crystal	symmetry	theory	remark	energy relative to the composition-weighted average of Ni3Al and Co3Al in their Pm-3m forms [meV per atom]
Co5NiAl2	#139	PBEsol	doubtful: the cell and its end members may not have kept one structure	3.069